Crystal; Space group; Case; Theory; Phonon thermal conductivity κ_ph in the direction where it is highest, from the Boltzmann equation with r2SCAN at 300 K [W/(m K)]; Tr(κ_L)/3 of the isotopically pure material at 300 K (BTE, r2SCAN functional) [W/(m K)]; Relative weight of four-phonon processes in the scattering of heat-conducting phonons at 300 K (r2SCAN Boltzmann transport) [%]; Phonon mean-free-path at a normalised accumulated thermal conductivity of 0.5 at 300 K (Peierls–Boltzmann equation, r²SCAN) [nm]; Lattice thermal conductivity along the a axis at 300 K from the Boltzmann transport equation with r2SCAN [W/(m K)]; r2SCAN lattice thermal conductivity κ_L in the b direction at 300 K from the phonon Boltzmann equation [W/(m K)]
ZnK4SeS2; P-1, no. 2; temperature: 300; r²SCAN; 0.69; 0.55; 19.0; 6.5; 0.69; 0.52